Compound & System & Method & Remark & Result \\
\hline
the aqueous cleavage of the Si-Si bond of SiH(SiH3)2-SiH3 (a cluster model of silicon) by OH⁻ with N(CH3)4⁺ & 3 further explicit waters, etchant at 1 mol/L, its parts already together, associative path & ωB97M-V/C-PCM//B3LYP-D4 & this method missed its lab check & Gibbs free energy of association of the separated reactants into the reactant complex at 25 °C 34.7 kJ mol⁻¹; Gibbs free energy of the first transition state (Si-O bond formation) relative to the separated reactants at 25 °C 36.7 kJ mol⁻¹; relative Gibbs energy of intermediate 1 (adduct, 25 °C, separated reactants = 0) 17.5 kJ mol⁻¹; free energy of the Si–Si cleavage transition state TS2 at 25 °C relative to the reactants at infinite separation 37.6 kJ mol⁻¹; second-intermediate free energy referenced to the free reactants (bond broken, entering group bonded to the centre, 25 °C) 34.3 kJ mol⁻¹; G_rel of the product complex (25 °C, reference: infinitely separated reactants) -69.5 kJ mol⁻¹ \\
aqueous reaction of H3PO4 with Si(OH)F2–NHSiH3 (a molecular model of silicon nitride) to cleave the Si–N linkage & 3 further explicit waters, etchant at 1 mol/L, associative path & PBE0-D3(BJ)/SMD//B3LYP-D4 & this method missed its lab check & Gibbs free energy of association of the separated reactants into the reactant complex at 25 °C 14.1 kJ mol⁻¹; Gibbs free energy of the first transition state (Si-O bond formation) relative to the separated reactants at 25 °C 27.3 kJ mol⁻¹; relative Gibbs energy of intermediate 1 (adduct, 25 °C, separated reactants = 0) 15.5 kJ mol⁻¹; ΔG of TS2 vs. separated reactants (H transfer, 25 °C) 26.4 kJ mol⁻¹; Gibbs free energy of the second intermediate (adduct) relative to the separated reactants at 25 °C 1.2 kJ mol⁻¹; G_rel of the product complex (25 °C, reference: infinitely separated reactants) -33.7 kJ mol⁻¹ \\
combined attack of H3PO4(aq) and H3O⁺(aq) that cleaves the Si–N bond in silicon nitride modeled as the cluster Si(OH)3-N(SiH3)2 & 3 further explicit waters, etchant at 1 mol/L, its parts already together, associative path & ωB97M-V/C-PCM//B3LYP-D4 & this method missed its lab check & Gibbs free energy of association of the separated reactants into the reactant complex at 25 °C 14.8 kJ mol⁻¹; Gibbs free energy of the first transition state (Si-O bond formation) relative to the separated reactants at 25 °C 41.4 kJ mol⁻¹; Gibbs free energy of the intermediate (adduct) relative to the separated reactants at 25 °C 17.7 kJ mol⁻¹; Gibbs energy at 25 °C of the second transition state, where the silicon–nitrogen bond breaks, referenced to infinitely separated reactants 32.6 kJ mol⁻¹; G_rel of the product complex (25 °C, reference: infinitely separated reactants) -27.7 kJ mol⁻¹ \\
hydrolysis of the Si–O bond in the SiO2 cluster model Si(OH)3-OSi(OH)3 by H2O in aqueous solution & 4 further explicit waters, in pure water, associative path & ωB97M-V/C-PCM//B3LYP-D4 & this method missed its lab check & Gibbs free energy of association of the separated reactants into the reactant complex at 25 °C 2.7 kJ mol⁻¹; Gibbs free energy of the intermediate (adduct) relative to the separated reactants at 25 °C 89.0 kJ mol⁻¹; G_rel of the product complex (25 °C, reference: infinitely separated reactants) 24.6 kJ mol⁻¹ \\
acid hydrolysis of the B-O bond in BF2-OSi(OH)3 (a borosilicate glass cluster model) with H3O⁺ in aqueous solution & 3 further explicit waters, etchant at 1 mol/L, associative path & LC-ωPBE-D3(BJ)/SMD//B3LYP-D4 & this method missed its lab check; probably too high, as the hydronium must stay beside the bond & Gibbs free energy of association of the separated reactants into the reactant complex at 25 °C 33.9 kJ mol⁻¹; relative Gibbs energy of TS1 (B-O bond forming and H transfer, 25 °C, separated reactants taken as zero) 34.7 kJ mol⁻¹; relative Gibbs energy of intermediate 1 (adduct, 25 °C, separated reactants = 0) 3.8 kJ mol⁻¹; Gibbs free energy of the second intermediate (adduct) relative to the separated reactants at 25 °C 11.4 kJ mol⁻¹; G_rel of the product complex (25 °C, reference: infinitely separated reactants) 11.8 kJ mol⁻¹ \\
the aqueous cleavage of the Si-Si bond of SiH(OH)2-SiH3 (a cluster model of silicon) by water & 3 further explicit waters, in pure water, direct path with no adduct & LC-ωPBE-D3(BJ)/SMD//B3LYP-D4 & this method missed its lab check & Gibbs free energy of association of the separated reactants into the reactant complex at 25 °C 9.5 kJ mol⁻¹; Gibbs energy of activation Δ‡G at 25 °C for step 1 (silicon–oxygen bond formation, silicon–silicon bond cleavage and hydrogen transfer) referenced to the separated reactants 110.1 kJ mol⁻¹; Gibbs free energy of the intermediate (bond cleaved, new group on the central atom) relative to the separated reactants at 25 °C 86.3 kJ mol⁻¹; G_rel of the product complex (25 °C, reference: infinitely separated reactants) -91.9 kJ mol⁻¹ \\
Si-Si bond cleavage in Si(SiH3)(OH)F-SiH3 (a cluster model of silicon) by F⁻ in aqueous solution & 3 further explicit waters, etchant at 1 mol/L, associative path & DLPNO-CCSD(T)/CBS//B3LYP-D4 plus ωB97M-V/SMD solvation & this method missed its lab check & Gibbs free energy of association of the separated reactants into the reactant complex at 25 °C 19.8 kJ mol⁻¹; relative Gibbs energy of intermediate 1 (adduct, 25 °C, separated reactants = 0) 9.2 kJ mol⁻¹; free energy of the Si–Si cleavage transition state TS2 at 25 °C relative to the reactants at infinite separation 52.2 kJ mol⁻¹; second-intermediate free energy referenced to the free reactants (bond broken, entering group bonded to the centre, 25 °C) 38.1 kJ mol⁻¹; TS3 Gibbs energy vs. free reactants (2 H transfers, 25 °C) 51.4 kJ mol⁻¹; G_rel of the product complex (25 °C, reference: infinitely separated reactants) -106.4 kJ mol⁻¹ \\
hydrolysis of the Si–C bond in Si(OH)3-CH2SiH3 (a cluster model of SiC or SiCO) by water in aqueous solution & 1 further explicit water, in pure water, direct path with no adduct & ωB97M-V/C-PCM//B3LYP-D4 & this method missed its lab check & Gibbs free energy of association of the separated reactants into the reactant complex at 25 °C 15.4 kJ mol⁻¹; Gibbs energy of the transition state relative to the separated reactants (Si-O forms, Si-C breaks and H transfer, 25 °C) 197.4 kJ/mol; G_rel of the product complex (25 °C, reference: infinitely separated reactants) -59.6 kJ mol⁻¹ \\
the aqueous cleavage of the Si-N bond of Si(NHSiH3)F2-NHSiH3 (a cluster model of silicon nitride) by water (helped by H3PO4) & 3 further explicit waters, etchant at 1 mol/L, associative path & ωB97M-V/C-PCM//B3LYP-D4 & this method missed its lab check & Gibbs free energy of association of the separated reactants into the reactant complex at 25 °C 30.9 kJ mol⁻¹; Gibbs free energy of the first transition state (Si-O bond formation) relative to the separated reactants at 25 °C 37.2 kJ mol⁻¹; relative Gibbs energy of intermediate 1 (adduct, 25 °C, separated reactants = 0) 39.6 kJ mol⁻¹; free energy of the second transition state (2 hydrogen transfers) with respect to the isolated reactants at 25 °C 41.9 kJ mol⁻¹; Gibbs free energy of the second intermediate (adduct) relative to the separated reactants at 25 °C 7.5 kJ mol⁻¹; free energy of the third activated complex (H transfer) relative to the sum of the individual reactant free energies at 25 °C 53.8 kJ mol⁻¹ \\
aqueous Zr-O scission with F⁻ as the etching species (ZrF3-OZr(OH)3 cluster for ZrO2) & 3 further explicit waters, etchant at 1 mol/L, a path on which the metal first binds the new group & r²SCAN-D4/SMD//B3LYP-D4 & this method missed its lab check; includes the metal's uptake of water; the metal may hold too few waters; forms with a further bridge, which can be much lower, were left out & Gibbs free energy of association of the separated reactants into the reactant complex at 25 °C -79.4 kJ mol⁻¹; Gibbs free energy of the first transition state (Zr-F bond formation) relative to the separated reactants at 25 °C -57.6 kJ mol⁻¹; Gibbs free energy of the intermediate (bond intact, new non-water ligand on the metal) relative to the separated reactants at 25 °C -136.6 kJ mol⁻¹; Gibbs energy at 25 °C of the second transition state, where the zirconium–oxygen bond breaks, referenced to infinitely separated reactants -72.5 kJ mol⁻¹; G_rel of the product complex (25 °C, reference: infinitely separated reactants) -97.4 kJ mol⁻¹ \\
the aqueous cleavage of the Ge-H bond of GeH(GeH3)2-H (a cluster model of germanium) by OH⁻ & 1 further explicit water, etchant at 1 mol/L, direct path with no adduct & ωB97M-V/C-PCM//B3LYP-D4 & this method missed its lab check; with so few waters the separated reactants lie too high, so the etchant seems too reactive & Gibbs free energy of association of the separated reactants into the reactant complex at 25 °C 31.3 kJ mol⁻¹; Gibbs free energy of the intermediate (bond cleaved, new group on the central atom) relative to the separated reactants at 25 °C 79.3 kJ mol⁻¹; ΔG of TS2 vs. separated reactants (H transfer, 25 °C) 87.6 kJ mol⁻¹; G_rel of the product complex (25 °C, reference: infinitely separated reactants) 12.1 kJ mol⁻¹ \\
aqueous oxidation of the Si-Si bond of Si(SiH3)F2-SiH3 (a cluster model of silicon) by H2O2 with H3O⁺ & 3 further explicit waters, etchant at 1 mol/L, its parts already together, multistep oxidation & PBE0-D3(BJ)/SMD//B3LYP-D4 & this method missed its lab check & Gibbs free energy of association of the separated reactants into the reactant complex at 25 °C 24.9 kJ mol⁻¹; Gibbs free energy of the intermediate (adduct) relative to the separated reactants at 25 °C 49.9 kJ mol⁻¹; relative Gibbs energy of TS2 at 25 °C (forming Si-O, breaking Si-Si and O-O, transferring H, separated reactants = 0) 71.3 kJ mol⁻¹; G_rel of the product complex (25 °C, reference: infinitely separated reactants) -511.0 kJ mol⁻¹ \\
the aqueous cleavage of the In-N bond of In(OH)2(H2O)-NH2 (a cluster model of InN) by H3PO4 & 3 further explicit waters, etchant at 1 mol/L, a path on which the metal first binds the new group & LC-ωPBE-D3(BJ)/SMD//B3LYP-D4 & this method missed its lab check; includes the metal's uptake of water; the metal may hold too few waters & Gibbs free energy of association of the separated reactants into the reactant complex at 25 °C -37.4 kJ mol⁻¹; Gibbs free energy of the first transition state (In-O bond formation) relative to the separated reactants at 25 °C -27.9 kJ mol⁻¹; Gibbs free energy of the intermediate (bond intact, new non-water ligand on the metal) relative to the separated reactants at 25 °C -70.2 kJ mol⁻¹; Gibbs energy at 25 °C of the second transition state, where the indium–nitrogen bond breaks, referenced to infinitely separated reactants -6.4 kJ mol⁻¹; G_rel of the product complex (25 °C, reference: infinitely separated reactants) -48.3 kJ mol⁻¹ \\
aqueous cleavage of the Sn-O bond of Sn(CH3)(OH)2-OSn(OH)2CH3 (a cluster model of a tin-oxo resist) by acetic acid & 3 further explicit waters, etchant at 1 mol/L, a path on which the metal first binds the new group & PBE0-D3(BJ)/SMD//B3LYP-D4 & this method missed its lab check; includes the metal's uptake of water; the metal may hold too few waters; forms with a further bridge, which can be much lower, were left out & Gibbs free energy of association of the separated reactants into the reactant complex at 25 °C -8.1 kJ mol⁻¹; Gibbs free energy of the intermediate (bond intact, new non-water ligand on the metal) relative to the separated reactants at 25 °C -23.5 kJ mol⁻¹; G_rel of the product complex (25 °C, reference: infinitely separated reactants) -9.4 kJ mol⁻¹ \\
aqueous-phase hydrolysis of the Ge-O linkage by H3O⁺ in the Ge(OH)F2-OGe(OH)3 cluster representing GeO2 & 3 further explicit waters, etchant at 1 mol/L, associative path & r²SCAN-D4/SMD//B3LYP-D4 & this method missed its lab check; probably too high, as the hydronium must stay beside the bond & Gibbs free energy of association of the separated reactants into the reactant complex at 25 °C 22.2 kJ mol⁻¹; Gibbs free energy of the first transition state (Ge-O bond formation) relative to the separated reactants at 25 °C 36.8 kJ mol⁻¹; relative Gibbs energy of intermediate 1 (adduct, 25 °C, separated reactants = 0) 13.1 kJ mol⁻¹; ΔG‡(TS2) with respect to the separated reactants for Ge–O bond formation at 25 °C 46.6 kJ mol⁻¹; Gibbs free energy of the second intermediate (adduct) relative to the separated reactants at 25 °C 4.5 kJ mol⁻¹; G(INT3, adduct) − G(separated reactants) at 25 °C 10.4 kJ mol⁻¹ \\
the aqueous cleavage of the Si-O bond of Si(OH)3-OAl(OH)2(H2O) (a cluster model of a silicate of Al) by OH⁻ & 3 further explicit waters, etchant at 1 mol/L, associative path & LC-ωPBE-D3(BJ)/SMD//B3LYP-D4 & this method missed its lab check; includes the metal's uptake of water; the metal may hold too few waters; forms with a further bridge, which can be much lower, were left out & Gibbs free energy of association of the separated reactants into the reactant complex at 25 °C -69.3 kJ mol⁻¹; relative Gibbs free energy of TS1 (Si-O bond forming and 2 H transfers, 25 °C, separated reactants set to zero) 40.3 kJ mol⁻¹; Gibbs free energy of the intermediate (adduct) relative to the separated reactants at 25 °C -7.7 kJ mol⁻¹; Gibbs energy at 25 °C of the second transition state, where the silicon–oxygen bond breaks, referenced to infinitely separated reactants -4.1 kJ mol⁻¹; G_rel of the product complex (25 °C, reference: infinitely separated reactants) -43.9 kJ mol⁻¹ \\
hydrolysis of the Ge-Ge bond in Ge(GeH3)F2-GeH3 (a cluster model of germanium) in aqueous solution & 3 further explicit waters, in pure water, direct path with no adduct & PBE0-D3(BJ)/SMD//B3LYP-D4 & this method missed its lab check & Gibbs free energy of association of the separated reactants into the reactant complex at 25 °C 21.4 kJ mol⁻¹; Gibbs energy of activation Δ‡G at 25 °C for step 1 (germanium–oxygen bond formation, germanium–germanium bond cleavage and hydrogen transfer) referenced to the separated reactants 140.4 kJ mol⁻¹; Gibbs free energy of the intermediate (bond cleaved, new group on the central atom) relative to the separated reactants at 25 °C 129.0 kJ mol⁻¹; G_rel of the product complex (25 °C, reference: infinitely separated reactants) 16.1 kJ mol⁻¹ \\
the aqueous oxidation of the Ge-Ge bond of Ge(GeH3)3-GeH3 (a cluster model of germanium) by H2O2 & 3 further explicit waters, etchant at 1 mol/L, one-step oxidation & ωB97M-V/SMD//B3LYP-D4 & this method missed its lab check & Gibbs free energy of association of the separated reactants into the reactant complex at 25 °C 26.5 kJ mol⁻¹; G_rel of the product complex (25 °C, reference: infinitely separated reactants) -319.1 kJ mol⁻¹ \\
the aqueous cleavage of the Si-Br bond of Si(SiH3)3-Br (a cluster model of silicon after a halogen's etch) by HF & 3 further explicit waters, etchant at 1 mol/L, associative path & r²SCAN-D4/SMD//B3LYP-D4 & this method missed its lab check & Gibbs free energy of association of the separated reactants into the reactant complex at 25 °C 31.7 kJ mol⁻¹; relative Gibbs free energy of TS1 (Si-F bond forming and 2 H transfers, 25 °C, separated reactants set to zero) 31.0 kJ mol⁻¹; Gibbs free energy of the intermediate (adduct) relative to the separated reactants at 25 °C 4.3 kJ mol⁻¹; G_rel of the product complex (25 °C, reference: infinitely separated reactants) -8.0 kJ mol⁻¹ \\
aqueous cleavage of the Si-Si bond of Si(OSiH3)(SiH3)2-SiH3 (a cluster model of silicon under its native oxide) by HF & 3 further explicit waters, etchant at 1 mol/L, associative path & ωB97M-V/SMD//B3LYP-D4 & this method missed its lab check & Gibbs free energy of association of the separated reactants into the reactant complex at 25 °C 30.9 kJ mol⁻¹; relative Gibbs free energy of TS1 (Si-F bond forming and 2 H transfers, 25 °C, separated reactants set to zero) 67.0 kJ mol⁻¹; Gibbs free energy of the intermediate (adduct) relative to the separated reactants at 25 °C 56.2 kJ mol⁻¹; ΔG‡ of TS2 for Si–Si scission with 2 H transfers at 25 °C, measured from the separated reactants 97.0 kJ mol⁻¹; G_rel of the product complex (25 °C, reference: infinitely separated reactants) -76.5 kJ mol⁻¹ \\
water-induced splitting of the Si–N linkage of Si(NH2)2F-NH2 (a molecular model of silicon nitride) in aqueous media & 3 further explicit waters, in pure water, associative path & LC-ωPBE-D3(BJ)/SMD//B3LYP-D4 & this method missed its lab check & Gibbs free energy of association of the separated reactants into the reactant complex at 25 °C 16.5 kJ mol⁻¹; Gibbs free energy of the first transition state (Si-O bond formation) relative to the separated reactants at 25 °C 45.0 kJ mol⁻¹; relative Gibbs energy of intermediate 1 (adduct, 25 °C, separated reactants = 0) 42.7 kJ mol⁻¹; free energy of the second transition state (3 hydrogen transfers) with respect to the isolated reactants at 25 °C 60.6 kJ mol⁻¹; Gibbs free energy of the second intermediate (adduct) relative to the separated reactants at 25 °C -28.2 kJ mol⁻¹; Gibbs energy ΔG of the Si–N bond-breaking transition state TS3 at 25 °C referenced to infinitely separated reactants 2.3 kJ mol⁻¹ \\
the aqueous cleavage of the Si-N bond of Si(NHSiH3)2(NH2)-NH2 (a cluster model of silicon nitride) by HF2⁻ & 3 further explicit waters, etchant at 1 mol/L, associative path & ωB97M-V/SMD//B3LYP-D4 & this method missed its lab check & Gibbs free energy of association of the separated reactants into the reactant complex at 25 °C 21.8 kJ mol⁻¹; Gibbs free energy of the first transition state (Si-F bond formation) relative to the separated reactants at 25 °C 32.6 kJ mol⁻¹; relative Gibbs energy of intermediate 1 (adduct, 25 °C, separated reactants = 0) -23.8 kJ mol⁻¹; Gibbs free energy of the second intermediate (adduct) relative to the separated reactants at 25 °C -24.2 kJ mol⁻¹; Gibbs energy at 25 °C of the second transition state, where the silicon–nitrogen bond breaks, referenced to infinitely separated reactants -12.2 kJ mol⁻¹; G_rel of the product complex (25 °C, reference: infinitely separated reactants) -55.0 kJ mol⁻¹ \\
aqueous cleavage of the Si-O bond of SiH(OSiH3)2-OSiH3 (a cluster model of hydrogen silsesquioxane) by acid hydrolysis with H3O⁺ & 3 further explicit waters, etchant at 1 mol/L, associative path & r²SCAN-D4/SMD//B3LYP-D4 & this method missed its lab check; probably too high, as the hydronium must stay beside the bond & Gibbs free energy of association of the separated reactants into the reactant complex at 25 °C 42.6 kJ mol⁻¹; relative Gibbs energy of TS1 (Si-O bond forming and H transfer, 25 °C, separated reactants taken as zero) 85.5 kJ mol⁻¹; relative Gibbs energy of intermediate 1 (adduct, 25 °C, separated reactants = 0) 80.7 kJ mol⁻¹; Gibbs free energy of the second intermediate (adduct) relative to the separated reactants at 25 °C 82.4 kJ mol⁻¹; Gibbs free energy of TS2 (Si–O bond cleavage with H transfer) relative to the separated reactants at 25 °C 86.0 kJ mol⁻¹; G_rel of the product complex (25 °C, reference: infinitely separated reactants) 52.4 kJ mol⁻¹ \\
the aqueous cleavage of the Ta-O bond of TaO(OH)2-OTaO(OH)2 (a cluster model of Ta2O5) by oxalic acid & 3 further explicit waters, etchant at 1 mol/L & ωB97M-V/C-PCM//B3LYP-D4 & this method missed its lab check; includes the metal's uptake of water; the metal may hold too few waters; forms with a further bridge, which can be much lower, were left out & Gibbs free energy of association of the separated reactants into the reactant complex at 25 °C -84.3 kJ mol⁻¹; G_rel of the product complex (25 °C, reference: infinitely separated reactants) -117.2 kJ mol⁻¹ \\